First-principles data

Compound, System, Functional, Remark, Result
"nitrogen incorporated in place of oxygen in an amorphous oxide of In, Ga and Zn in the atomic ratio 3:1:1", "at an O site originally bonded to Ga at 1.83 Å, In at 2.07 Å, In at 2.20 Å, Fermi level at the conduction band minimum, against ½N2 and ½O2", DD-PBE0, "a learned potential made the glass; not checked against measurements, and a related check on crystals missed; one site in one model", formation energy (charge +1) 5.47 eV; formation energy (charge -1) 4.00 eV
surface-bound Mo((CH₃)₃CN)Cl₂ on molybdenum (110), -, rev-vdW-DF2, "this method missed its lab check; a bond is so stretched that an adsorbate may be little more than its pieces; some starts fell apart, so it may be short-lived", "formation energy (against Mo(s), CH4(g), NH3(g), HCl(g) and H2(g)) -1.36 eV"